DFT results

r²SCAN run on Co2PdSb2 in Immm finished: mean atomic volume = 19.1 A^3/atom
r²SCAN+U run on Li2Zn6FeAlO8(CO3)2 in Pc, No. 7 finished: mean atomic volume = 10.9 A^3/atom